Computed values

Task: estimate the r²SCAN+rVV10 result for an isolated slab with 8 metal-atom layers built from bulk ferroelectric Pca21 HfO2 in the (110) orientation (polarization along c, H2O adsorbed on both sides, 2 per side per 36 Å² surface cell) (remark: the same calculation in HSE06 missed its lab check; sensitive to the arrangement of H; the k-mesh can miss a band edge).
Answer: ionisation energy (from the bulk band edge, mean of both faces) 6.76 eV

Q: What does one-shot HSE06 on r²SCAN+rVV10 orbitals and geometries give for a free-standing (111) film of 4 cation layers cut from polar orthorhombic (Pca21) Hf0.5Zr0.5O2 (polar axis c, Hf and Zr in alternate planes, with 1 × (F⁻ added on the positive face and O replaced by F on the negative face) per 45 Å² cell) (remark: not checked against measurements; the k-mesh can miss a band edge)?
A: The ionisation energy (polarization's positive face) is 8.15 eV, the ionisation energy (polarization's negative face) is 7.77 eV, the electron affinity (polarization's positive face) is 2.57 eV, the electron affinity (polarization's negative face) is 2.19 eV and the calculated band gap (counting any surface states) is 5.6 eV.

Task: estimate the r²SCAN+rVV10 result for a freestanding ZrO2 thin film with (111) surfaces and 5 cation layers derived from the cubic P-43m structure (adsorbate density 4 H2O/45 Å² on each face) (remark: not checked against measurements; the film left that phase as it relaxed, and what it became depends on the search; some molecules are loosely bound and turn easily; sensitive to the arrangement of H; the k-mesh can miss a band edge).
Answer: ionisation energy (face with the higher vacuum level) 6.10 eV, ionisation energy (face with the lower vacuum level) 5.57 eV, electron affinity (face with the higher vacuum level) 1.66 eV, electron affinity (face with the lower vacuum level) 1.12 eV and calculated band gap (counting any surface states) 4.4 eV